DFT results

compound	case	functional	remark	lattice kinetic energy of the slab at time 1 fs [eV]	lattice kinetic energy of the slab at time 6 fs [eV]	lattice kinetic energy of the slab at time 11 fs [eV]	lattice kinetic energy of the slab at time 16.4 fs [eV]	lattice kinetic energy of the slab at time 18.8 fs [eV]	lattice kinetic energy of the slab at time 23.3 fs [eV]
initially bare Si(100), with buckled dimers (p(2×2)), after adding 13.5 F per nm²	one impact of a neutral 35 eV Ar atom, incident along the normal, on a line that passes 0.72 Å from F 1.0 Å above the top and 1.81 Å from Si 0.2 Å below the top, slab at 0 K, depths below the host's highest atom, negative above it	r2SCAN molecular dynamics	one trajectory, not a mean	0.00	0.00	0.04	1.71	4.73	10.16